Computed values

## hydrogenated a-Si containing 10 atomic percent hydrogen (represented by H₁₂Si₁₀₈), reaction Si-Si + HCl → Si-Cl + H-Si of one molecule with one Si-Si bond, arithmetic mean across 3 typical bonds
r2SCAN on r2SCAN+rVV10 geometries results
remark: the same calculation in r2SCAN+rVV10 missed its lab check on reaction energies; a learned potential made the glass; some cells of the glass have a lower form; many such bonds gave no path; at some sites the attacked bond doesn't fully break
product-state energy with the free molecule plus empty glass as the zero of energy (negative = more stable): 0.69 eV

## HCHO(ads) → HCO(ads) + H(ads) on Mo(110) at a PhEt precoverage of 1.7 nm⁻², 1.75 nm² cell, PhEt: ethylbenzene
r2SCAN+rVV10//rev-vdW-DF2 results
remark: not checked against measurements; the search may have missed a lower arrangement of the layer
energy of reaction with all species adsorbed separately: -0.55 eV

## H₂O* → OH* + H* on Ru(0001) precovered with 9.8 CO/nm², 1.02 nm² of surface per periodic cell
RPBE//rev-vdW-DF2 results
remark: not checked against measurements
energy of reaction with all species adsorbed separately: 0.19 eV

## the reaction SiClI2* → SiClI* + I* on Sc/Si-terminated ScSi(010) (axes c < a < b)
r2SCAN+rVV10//rev-vdW-DF2 results
remark: not checked against measurements
energy of reaction with all species adsorbed separately: -1.14 eV

## dissociation of adsorbed Ti(C₆H₆) into adsorbed Ti and adsorbed C₆H₆ on the mixed N/Ti-terminated TiN(100) surface
RPBE//rev-vdW-DF2 results
remark: this method puts whole depositions too far uphill
energy of reaction with all species adsorbed separately: 1.91 eV

## CH₃N_ads → CH₂N_ads + H_ads on aluminum-terminated NiAl(100)
RPBE//rev-vdW-DF2 results
remark: not checked against measurements
energy of reaction with all species adsorbed separately: 0.09 eV

## Al(CH₃)₂F* → Al(CH₃)₂* + F* on Al/Ru-terminated RuAl(110)
r2SCAN+rVV10//rev-vdW-DF2 results
remark: this method puts whole depositions too far uphill; the slab's lower magnetic state isn't used
energy of reaction with all species adsorbed separately: 0.60 eV

## the reaction MoCp2* + H* → Mo(Cp)* + CpH* on Si-terminated hexagonal MoSi2(10-11)
rev-vdW-DF2 results
remark: this method puts whole depositions too far uphill; the surface itself rearranges
energy of reaction with all species adsorbed separately: -0.16 eV

## SiHCl₂* → SiHCl* + Cl* on Rh(100)
optB88-vdW//rev-vdW-DF2 results
remark: not checked against measurements
energy of reaction with all species adsorbed separately: -0.80 eV

## dissociation of adsorbed SiHCl₃ into SiHCl₂* and Cl* on the Ru/Si-terminated (110) surface of CsCl-type RuSi at an extra Si precoverage of 14.4 nm⁻², 0.97 nm² of surface per periodic cell
RPBE//rev-vdW-DF2 results
remark: not checked against measurements; the surface itself rearranges
energy of reaction with all species adsorbed separately: -0.48 eV

## hydroxylated monoclinic HfO2(-111), with 2.3 terminal OH and 2.3 bridging OH per nm², reaction O-H* + O-Mg(C5H5)* → (O)2Mg* + CpH (later ligand exchange; following O-H* + MgCp2 → O-Mg(C5H5)* + CpH; the grafted Mg is bonded to two O and one OH of the surface), 1.31 nm² cell
r2SCAN+rVV10 results
remark: not checked against measurements
energy of the separated products relative to the initial state: 2.54 eV
reaction energy to the adsorbed products, before desorption: 1.24 eV
energy of desorption of the volatile reaction product: 1.30 eV

## P-doped amorphous SiO2 (PSG) with eight Si atoms for every P atom (simulation cell Si₃₂P₄O₇₄), reaction P=O + H2 → P(H)-OH of one molecule with one P=O bond, one site chosen for a low-lying TS, bond length 1.46 Å, attacked P neighbors: 4 O, double-bond O neighbors: 1 P
PBE0-D3(BJ) on r2SCAN+rVV10 geometries results
remark: the same calculation in r2SCAN+rVV10 missed its lab check on reaction energies; the glass is a bond-switching model
product-state energy with the free molecule plus empty glass as the zero of energy (negative = more stable): 0.84 eV

## bond scission in SiH₂F₂* yielding SiH₂F* + F* on Si-terminated HfSi(210) (axes chosen so that b < c < a)
rev-vdW-DF2 results
remark: not checked against measurements
energy of reaction with all species adsorbed separately: -0.06 eV

## amorphous Si3N4 with 4.3 F and 4.3 NH per nm², etch step (*N)SiF3 + CHF3(g) → *N(CHF2) + SiF4(g) (CHF3 breaking the last Si-N back bond; once the site has reacted with 2 HF), at the Si that starts bonded to F at 1.57, F at 1.58, F at 1.58 and N at 1.67 Å, whose 1.67 Å bond breaks, 1.16 nm² cell
RPBE//r2SCAN+rVV10 results
remark: not checked against measurements; its edge-sharing tetrahedra may be unusually reactive; one patch of a glass that a learned potential made; one site of one small amorphous model; the surface is metastable, as it has a lower form
energy of the separated products relative to the separated reactants: -0.68 eV
reaction energy from separated reactants to adsorbed products: -0.53 eV
E_des of the gaseous product: -0.15 eV

## diamond(100)-(2×1):H, one H on each dimer atom, etch step (*C)2(*CH)CH + Cl2(g) → (*C)2CHCl + *CHCl (Cl2 breaking the C-C dimer bond), simulation cell with a 1.01 nm² cross-section parallel to the surface
RPBE//r2SCAN+rVV10 results
remark: not checked against measurements
reaction energy from the separated reactants to the product: 2.95 eV
reaction energy relative to the separated reactants, at the most favorable site found: 2.27 eV

## CH₃N(CH₂)CH₂_ads → CH₃N(CH)CH₂_ads + H_ads on aluminum-terminated Ni₂Al₃(101̄1)
r2SCAN+rVV10//rev-vdW-DF2 results
remark: not checked against measurements
energy of reaction with all species adsorbed separately: 0.24 eV